Calculated properties

Task: estimate the rVV10 result for a sheet of YCl3 (C2/m) (2 layers) (remark: doubtful).
Answer: harmonic mean of the directional hole effective masses 4.486 m₀

Task: estimate the r2SCAN meta-GGA result for rhombohedral Sb₃Se₈ (R3̄, No. 148) (remark: doubtful: it includes the strain energy of another functional's geometry).
Answer: formation energy per atom -0.02 eV/atom

Q: What does DFT (PBEsol) give for trigonal In₃GaAs₂Sb₂ (P3m1, No. 156) (remark: doubtful: it includes the strain energy of another functional's geometry)?
A: The E_mix (ref. Ga₂AsSb and In₂AsSb, both P3m1) is -2.926 meV per atom.

Task: estimate the r2SCAN meta-GGA result for the (0 1 0) surface plane of monoclinic ZnGeN₂ (P2₁/c, No. 14) (t_film = 12.7 Å).
Answer: conduction band minimum below the vacuum level 4.24 eV

Q: What does DFT (PBE) give for rhombohedral Y₂ClF (R3m, No. 160)?
A: The formation energy per atom is -1.98 eV/atom.

Q: What does PET-OMat-S (machine-learned potential) give for the neutral V(B) defect (site 4 of 5) in monoclinic AlB₅As₆ (Pm, No. 6) (24-atom simulation cell, with respect to the elemental phases)?
A: The E_form is 1.48 eV.

Q: What does DFT-LDA give for the (0 1 0) surface plane of orthorhombic W₂GeSi₃ (Amm2, No. 38) (t_film = 4.6 Å)?
A: The work function Φ is 4.70 eV.

Task: estimate the r2SCAN+rVV10 result for Ag substituting for Ge in α-PbO2-type GeO2 (Pbcn) (12.5% Ag).
Answer: total magnetization of the cell 1 μB and maximum spin magnetic moment on a single atom 0.364 μB